DFT results

Crystal & Space group & Functional & Remark & Energy of formation [eV/atom] & expt. \\
\hline
Mg3WN3 & Cmcm & DFT-HSE06 & doubtful: it includes the strain energy of another functional's geometry & -0.62 & - \\
irarsite (IrAsS) & P2$_{1}$3, no. 198 & DFT-HSE06 & - & -0.80 & - \\
AgCu3 & R-3m & PET-OMat-S (machine-learned potential) & - & 0.09 & - \\
Mg3BeCd2Se6 & P1 & SCAN & doubtful: it includes the strain energy of another functional's geometry & -1.08 & - \\
CsMnVCl6 & P312 & DFT-PBEsol & - & -1.41 & - \\
SrCaAl$_{4}$Po$_{8}$ & P422, no. 89 & DFT-r2SCAN & - & -0.70 & - \\
Cu7Au & P-6m2 & DFT-PBEsol & - & 0.00 & - \\
Ni$_{3}$Sn$_{2}$ & R-3m, no. 166 & DFT-r2SCAN & - & -0.19 & Ni3Sn2 (phase not stated): formation enthalpy -155 kJ/mol (293 K) \\
Ga$_{2}$CrAlO$_{6}$ & R3, no. 146 & DFT-PBEsol & - & -2.25 & - \\
Ca$_{2}$MgAg$_{3}$ & P-3m1, no. 164 & BEEF-vdW & doubtful: it includes the strain energy of another functional's geometry & -0.27 & - \\
Rb4OBr2 & I4/mmm & r²SCAN+D3(BJ) & doubtful: it includes the strain energy of another functional's geometry & -1.72 & - \\
gadolinium ditelluride & P4/nmm, no. 129 & DFT-PBEsol & - & -1.27 & - \\
Hf6P3Se4S2 & C2/m & r²SCAN+D3(BJ) & - & -1.57 & - \\
Si$_{2}$S$_{3}$Se & Cm, no. 8 & rVV10 & - & -0.64 & - \\
K$_{3}$ScTa$_{2}$O$_{9}$ & P-3m1, no. 164 & mBEEF & doubtful: it includes the strain energy of another functional's geometry & -2.64 & - \\
Sn2GeSi & P21/m & DFT-HSE06 & - & 0.08 & - \\